Simulation summary

Compound & Case & Functional & Remark & Result \\
\hline
bare Cu(111) & C atom (bonded to N and 3 C) of intact adsorbed tBuNHNH2, coverage 1.14 per nm² & r2SCAN+rVV10 & - & carbon–nitrogen bond length 1.50 angstrom; C-C bond length (min) 1.52 angstrom; longest C–C bond length 1.53 angstrom; height h above the top non-H atom of the adsorbate-free slab 3.4 angstrom \\
a-Al$_{2}$O$_{3}$ (7.2 OH/nm²) & C atom (in C12H31MoN4; bonded to N and 3 C; one of 2 alike) of reacted Mo(NtBu)2(NMe2)2 (turned into C12H31MoN4 (with H from the slab, on O)), adsorbate coverage of 0.45 per nm² & r2SCAN+rVV10 & one small patch, and a learned potential made the glass; the surface is metastable, as it has a lower form; other products may be lower & carbon–nitrogen bond length 1.44 angstrom; bonded C–C distance 1.53 angstrom; height h above the top non-H atom of the adsorbate-free slab 3.5 angstrom \\